Calculated properties

According to HSE06 ΔSCF, an As atom (bonded to 1 Al at 2.42 Å, 1 Ga at 2.45 Å and 1 In at 2.62 Å; 4.9 Å from the defect's centre; 0.7 Å into the In0.5Ga0.5As from the interface) at an O vacancy (charge 0; 1.0 Å into the amorphous Al2O3 from the interface) in a stack of overlayer of Al2O3 on (001)-oriented In0.5Ga0.5As terminated by arsenic atoms (remark: atoms' shifts narrowly missed their lab check; one small model of the interface; the alloy is an ordered stand-in; includes a wider rearrangement of the stack) has a core-level As 3d binding-energy shift (relative to the same atom without the defect) of -0.71 eV. At the r2SCAN ΔSCF level, Se on the As site next to Sn on the Ga site in zinc-blende gallium(III) arsenide (space group F-43m) (charge 0, atom: As with 3 Ga at 2.42 to 2.44 Å and 1 Sn at 2.68 Å, 2.7 Å from the defect) (remark: such values missed their lab check; one k-point can split like atoms by about 0.3 eV) shows a core-level As 3d binding-energy shift (relative to the perfect crystal) of -0.22 eV, an initial-state part of the As 3d shift (relative to the perfect crystal) of -0.15 eV and a final-state (screening) part of the As 3d shift (relative to the perfect crystal) of -0.07 eV.